Computed values

ordered Sn₀.₂₅Ge₀.₇₅B₃(010) slab (Imm2, #44) by DFT (r2SCAN) → γ_surf 1.59 J/m^2
BiTeF(102) slab (P4/nmm, #129) by DFT (r2SCAN) (remark: perhaps lowered by a distortion) → γ_surf 0.17 J/m^2
Sn3SbAs2 (P-3m1), (12-32) surface by r2SCAN+rVV10 → γ_surf 0.66 J/m^2
ZnRuO₄(111̄) slab (P2/c, #13) by DFT (r2SCAN) → γ_surf 0.65 J/m^2
Re2SeS3 (P-1), (012) surface by r2SCAN+rVV10 → γ_surf 0.78 J/m^2
half-Heusler ZrNiGe (F-43m), (210) surface, no spin by DFT (r2SCAN) (remark: may be polar) → γ_surf 2.36 J/m^2
AgGe₂P₃(100) slab (Cmc2₁, #36) by r2SCAN+rVV10 → γ_surf 0.76 J/m^2
Sr2AgHg2V3O12 (I41/acd), (101) surface by DFT (r2SCAN) (remark: perhaps lowered by a distortion) → γ_surf 0.79 J/m^2